Relaxed structures from a DFT study of these cases:
- interstitial Ar in OsAl (Pm-3m)
- a neutral Al vacancy in OsAl (Pm-3m); reconstructed, with one Os atom moved from its own site to a site of Al
- Ar trapped at a vacancy of Al in OsAl (Pm-3m)
- a neutral Os vacancy in OsAl (Pm-3m)
- Ar trapped at a vacancy of Os in OsAl (Pm-3m)
- Ar migration by the interstitial mechanism in OsAl (Pm-3m)

They can include metastable forms, forms that only their symmetry keeps from distorting, and reference structures, such as a clean host or a free molecule. Many lattices were held, and may come from another functional. Learned potentials proposed many of the starting structures, and made any amorphous part.

A supercell (54 Al, 1 Ar and 54 Os atoms), relaxed in r2SCAN:
109
Lattice="8.9931 0 8.9931 0 8.9931 8.9931 0 -8.9931 8.9931" pbc="T T T"
Os 0.074 0.014 3.028
Os 2.998 0.129 3.707
Al 1.382 -1.625 4.546
Al 1.325 1.666 4.588
Os 2.997 -3 6.027
Os 6.013 -0.004 6.021
Os 2.996 -0.023 6.064
Al 1.502 -4.496 7.503
Al 1.459 -1.53 7.516
Al 4.534 -1.53 7.515
Al 1.471 1.528 7.499
Al 4.523 1.527 7.499
Al 1.51 4.496 7.497
Os 2.997 0.005 8.949
Os 0.004 -2.998 9.015
Os 2.997 -2.998 9.004
Os 5.989 -2.998 9.015
Os 0.002 0.006 9.004
Os 5.992 0.006 9.004
Os 2.997 2.982 9.001
Os 5.999 2.988 9.005
Al 1.356 -7.326 10.492
Al 1.53 -4.515 10.492
Al 4.464 -4.515 10.492
Al 1.508 -1.487 10.492
Al 4.485 -1.487 10.492
Al 7.499 -1.471 10.492
Al 1.504 1.493 10.492
Al 4.489 1.493 10.492
Al 7.517 1.471 10.492
Al 1.514 4.492 10.492
Al 4.48 4.492 10.492
Al 1.209 7.246 10.491
Os 2.997 -6.065 12.024
Os 6.04 -5.946 11.996
Os 8.933 -3.062 12.03
Os 0.005 -2.998 11.969
Os 2.997 -2.997 11.98
Os 5.989 -2.998 11.97
Os 0.002 0.006 11.98
Os 2.997 0.006 12.035
Os 5.992 0.006 11.98
Os 2.997 2.982 11.984
Os 5.999 2.988 11.979
Os 8.947 3.047 11.995
Os 6.054 5.931 12.03
Os 2.997 6.013 12.026
Al 1.502 -4.495 13.481
Al 4.492 -4.496 13.481
Al 7.473 -4.493 13.481
Al 1.46 -1.53 13.469
Al 4.533 -1.529 13.469
Al 7.495 -1.484 13.475
Al 1.472 1.527 13.486
Al 4.522 1.526 13.486
Al 7.502 1.487 13.481
Al 1.51 4.496 13.487
Al 4.484 4.496 13.487
Al 7.514 4.5 13.481
Al 4.612 7.367 13.54
Al 4.67 -7.327 13.582
Os 8.948 -5.95 14.94
Os 2.996 -0.023 14.924
Os 6.039 3.043 14.94
Os 2.997 -5.966 15.01
Os 6.04 -5.949 15.038
Os 2.997 -3 14.957
Os 6.025 -3.02 14.961
Os 8.962 -3.02 15.016
Os 6.013 -0.005 14.964
Os 8.975 -0.005 15.014
Os 2.997 3.027 14.967
Os 8.948 3.043 15.038
Os 6.026 5.973 15.016
Os 8.962 5.973 14.961
Al 1.382 -1.625 16.438
Al 4.612 -1.625 16.438
Al 1.326 1.665 16.396
Al 4.669 1.665 16.396
Al 7.502 -7.506 16.497
Al 4.484 -4.497 16.49
Al 7.514 -4.493 16.496
Al 7.492 -1.485 16.502
Al 7.485 1.488 16.497
Al 4.492 4.498 16.496
Al 7.473 4.5 16.496
Al 7.495 7.509 16.502
Os 2.998 0.128 17.283
Os 6.054 -3.063 17.947
Os 8.932 5.931 17.947
Os 8.947 -5.946 17.982
Os 2.997 -2.98 17.952
Os 0.074 0.014 17.956
Os 5.921 0.014 17.956
Os 2.997 2.928 17.953
Os 6.04 3.047 17.981
Os 8.988 2.989 17.998
Al 7.489 -4.498 19.485
Al 4.785 -1.748 19.484
Al 7.488 -1.471 19.485
Ar 2.998 -0.373 19.489
Al 7.47 1.471 19.485
Al 4.639 1.668 19.485
Al 7.497 4.495 19.485
Os 5.921 0.014 21.014
Os 8.988 2.988 20.973
Al 7.492 -1.485 22.468
Al 7.486 1.488 22.474
Os 8.975 -0.005 23.957

A supercell (53 Al, 1 Ar and 54 Os atoms), relaxed in r2SCAN:
108
Lattice="8.9931 0 8.9931 0 8.9931 8.9931 0 -8.9931 8.9931" pbc="T T T"
Os 2.974 -0.003 3.022
Os 0.001 2.97 3.022
Os 1.625 1.621 4.39
Al 1.5 -1.537 4.495
Os 0.077 0.074 5.92
Os 0.002 -2.989 5.992
Os 3.002 -2.998 6.002
Os 2.993 -0.035 6.027
Os 2.978 2.974 6.006
Al 1.462 -4.473 7.486
Al 1.489 -1.497 7.489
Al 4.497 -1.509 7.504
Al 1.496 1.492 7.524
Al 4.506 1.481 7.508
Al 1.484 4.503 7.507
Os 0.01 -6.006 9.015
Os 2.989 -3.012 9.002
Os 0.005 0.001 8.986
Os 3 -0.004 8.993
Os 6.004 0.005 8.988
Os 0 2.996 8.993
Os 2.997 2.993 8.996
Os 5.994 2.989 8.997
Os 0.008 6.001 8.988
Os 2.992 5.991 8.997
Al 4.678 -4.318 10.316
Al 1.355 -4.38 10.379
Al 1.413 -7.583 10.45
Al 1.468 -1.494 10.477
Al 4.526 -1.486 10.468
Al 7.488 -1.509 10.502
Al 1.5 1.497 10.511
Al 4.49 1.494 10.502
Al 7.482 1.485 10.493
Al 1.498 4.487 10.502
Al 4.498 4.495 10.491
Al 1.488 7.479 10.493
Ar 3.266 -5.735 11.722
Os 0.007 -3.02 11.998
Os 5.985 -3.011 12.001
Os 3.01 -2.93 11.978
Os 0.004 0 11.999
Os 2.997 -0.026 11.992
Os 5.996 -0.002 11.992
Os 8.967 -0.029 12.001
Os 2.992 2.989 12.007
Os 5.989 2.996 11.991
Os 0.001 5.992 11.992
Os 2.999 5.985 11.991
Os 5.992 5.988 11.996
Al 7.502 -4.479 13.519
Al 1.484 -1.503 13.507
Al 4.518 -1.495 13.519
Al 7.498 -1.498 13.494
Al 1.507 1.504 13.488
Al 4.484 1.495 13.494
Al 7.459 1.497 13.488
Al 1.498 4.481 13.494
Al 4.494 4.491 13.494
Al 7.481 4.5 13.498
Al 4.503 7.478 13.498
Al 4.548 -7.584 13.572
Al 1.414 -4.448 13.571
Al 4.618 -4.378 13.631
Os 5.971 -6.004 14.984
Os 8.992 -6.001 14.992
Os 2.992 -3.026 14.984
Os 6.039 -2.958 15.043
Os 0.001 -0.003 14.985
Os 2.996 -0.005 14.992
Os 6.008 -0.001 14.986
Os 3 2.997 15.023
Os 5.998 2.999 14.995
Os 8.962 2.99 15.019
Os 6.007 6.003 14.982
Os 8.97 6.001 15.013
Os 6.004 8.966 15.013
Al 7.538 -1.458 16.446
Al 7.498 -7.488 16.484
Al 4.522 -4.475 16.518
Al 7.498 -4.523 16.487
Al 1.508 -1.499 16.484
Al 4.474 -1.498 16.486
Al 1.475 1.471 16.486
Al 4.524 1.458 16.479
Al 7.5 1.486 16.482
Al 4.535 4.532 16.475
Al 7.487 4.494 16.497
Al 7.522 7.518 16.464
Os 8.944 -2.956 17.946
Os 6.041 -0.053 17.946
Os 3.011 3.008 17.898
Os 6.065 6.061 17.922
Os 6.013 -2.984 17.973
Os 2.99 0.006 18.008
Os 5.985 2.985 17.995
Os 8.971 8.968 17.981
Al 4.617 1.351 19.371
Al 7.468 -4.478 19.469
Al 4.518 -1.528 19.469
Al 7.499 -1.497 19.516
Al 7.503 1.464 19.47
Al 7.51 4.523 19.461
Os 5.976 0.003 20.991
Os 6.067 3.007 20.972
Os 8.97 2.993 20.985
Al 7.497 -1.5 22.467
Al 7.493 1.48 22.501

A supercell (54 Al, 1 Ar and 53 Os atoms), relaxed in r2SCAN:
108
Lattice="8.9931 0 8.9931 0 8.9931 8.9931 0 -8.9931 8.9931" pbc="T T T"
Os 0 -2.988 2.99
Os 2.988 0 2.99
Os 0 2.986 2.99
Os 0 0.001 3.078
Al 1.527 -1.527 4.505
Al 1.528 1.527 4.506
Os 0.001 -2.997 5.996
Os 0 0 5.974
Os 2.997 0 5.996
Os 0.001 2.996 5.996
Al 1.517 -4.488 7.479
Al 1.492 -1.492 7.498
Al 4.488 -1.517 7.479
Al 1.493 1.492 7.497
Al 4.488 1.517 7.479
Al 1.518 4.487 7.478
Ar 0.002 -8.985 8.994
Os 2.988 -6.006 8.992
Os 0 -5.94 8.993
Os 0 -3.003 8.993
Os 2.992 -2.992 8.993
Os 6.007 -2.986 8.993
Os 0.001 0 8.992
Os 3.004 0 8.993
Os 5.939 0 8.993
Os 0.001 3.004 8.993
Os 2.992 2.991 8.993
Os 6.006 2.987 8.992
Os 0 5.938 8.993
Os 2.986 6.007 8.993
Al 1.517 -4.488 10.507
Al 4.497 -4.496 10.468
Al 1.492 -1.492 10.488
Al 4.488 -1.517 10.507
Al 1.493 1.492 10.488
Al 4.488 1.517 10.507
Al 1.518 4.487 10.507
Al 4.497 4.497 10.468
Al 1.604 -7.39 10.594
Al 7.393 -1.602 10.593
Al 7.389 1.603 10.594
Al 1.601 7.391 10.594
Os 3.032 -5.961 12.021
Os 5.992 -5.991 11.99
Os 0 -2.996 11.989
Os 3.002 -3.002 11.99
Os 5.963 -3.031 12.021
Os 0 0 12.011
Os 2.997 0 11.99
Os 6.007 0 11.983
Os 0 2.996 11.99
Os 3.002 3.002 11.991
Os 5.962 3.032 12.022
Os 3.031 5.962 12.021
Os 5.992 5.992 11.99
Al 4.497 -7.507 13.489
Al 1.487 -4.497 13.489
Al 4.497 -4.496 13.489
Al 7.507 -4.497 13.489
Al 1.527 -1.527 13.48
Al 4.497 -1.486 13.489
Al 7.467 -1.527 13.499
Al 1.527 1.527 13.48
Al 4.497 1.486 13.49
Al 7.466 1.527 13.499
Al 1.487 4.497 13.489
Al 4.497 4.498 13.489
Al 7.507 4.497 13.489
Al 4.497 7.506 13.489
Os 0 0 14.908
Os 3.002 -5.991 14.988
Os 5.962 -5.962 14.957
Os 0 -2.988 14.996
Os 3.031 -3.031 14.957
Os 5.992 -3.002 14.988
Os 2.987 0 14.996
Os 5.997 0 14.989
Os 0 2.988 14.995
Os 3.032 3.032 14.957
Os 5.992 3.002 14.988
Os 3.002 5.992 14.988
Os 5.963 5.962 14.958
Al 7.391 -7.39 16.384
Al 1.602 -1.603 16.386
Al 1.604 1.604 16.384
Al 7.393 7.392 16.387
Al 4.497 -4.496 16.511
Al 7.477 -4.488 16.472
Al 4.505 -1.517 16.472
Al 7.502 -1.492 16.491
Al 4.506 1.517 16.472
Al 7.502 1.492 16.491
Al 4.497 4.497 16.511
Al 7.476 4.488 16.472
Os 6.002 -2.991 17.986
Os 3.054 0 17.986
Os 5.99 0 17.986
Os 6.002 2.992 17.986
Al 7.476 -4.488 19.5
Al 4.505 -1.517 19.5
Al 7.502 -1.492 19.481
Al 4.505 1.517 19.5
Al 7.502 1.492 19.481
Al 7.476 4.488 19.5
Os 5.997 0 20.983
Al 7.467 -1.527 22.473
Al 7.466 1.527 22.473
Os 6.006 0 23.989
